Simulation summary

Compound	Space group	System	Theory	Remark	Formation energy [eV]
cubic sodium bismuthide	-	neutral vacancy on the Bi sublattice (V(Bi)), 32-atom cell, Bi-rich	MACE-MPA-0 (machine-learned potential)	-	1.9
ZnGeCSe	I212121	neutral Se-on-C antisite, 32-atom cell, from the pure elements	PBE	doubtful: it includes the strain energy of another functional's geometry	0.8
ordered AlTe0.5Se0.5	-	neutral Te-on-Se antisite (Te(Se)) in a sheet, 36-atom cell, from the pure elements	MACE-MPA-0+D3(BJ) (machine-learned potential)	-	0.6
Ge2SiN4	Cc	neutral Si-on-Ge antisite (site 2 of 2), 28-atom cell, from the pure elements	PET-MAD-S 1.6 (machine-learned potential)	-	-2.5
lithium hydroxide	-	neutral vacancy on the Li sublattice (V(Li)) in a sheet, 24-atom cell, from the pure elements	revPBE	doubtful: it includes the strain energy of another functional's geometry	4.8
In2SeS	P1	neutral S vacancy (site 1 of 4), 32-atom cell, from the pure elements	SevenNet-l3i5 (machine-learned potential)	doubtful: it includes the strain energy of another functional's geometry	1.8
W4SeTe7	P3m1	neutral Se-on-Te antisite (site 6 of 7), 36-atom cell, from the pure elements	SevenNet-l3i5 (machine-learned potential)	doubtful: it includes the strain energy of another functional's geometry	-0.5
sodium perrhenate	C2/c	neutral H interstitial defect (H(i)), 24-atom cell, from the pure elements	PBEsol	doubtful: it relaxed to a cell whose proportions differ from the given one's by over 8%	0.8